{"compound": "Cu(110) (clean surface)", "system": "surface Cu atom (bonded to 11 Cu, and to Mo of the adsorbate; 1.1 Å below the adsorbate-free surface's top heavy atom) beside the adsorbed product of the step MoCl5 → MoCl4* + Cl*, coverage 0.93 per nm²", "method": "r2SCAN ΔSCF on r2SCAN+rVV10 geometries", "remark": "its lab check passed, but had no case like this; the product may have lower forms", "core-level Cu 2p3/2 binding energy (from the Fermi level, calibrated to one measured line) [eV]": 932.71, "core-level Cu 2p3/2 binding-energy shift (relative to the substrate's own line) [eV]": -0.10, "initial-state part of the Cu 2p3/2 shift (relative to the substrate's own line) [eV]": -0.01, "final-state (screening) part of the Cu 2p3/2 shift (relative to the substrate's own line) [eV]": -0.09}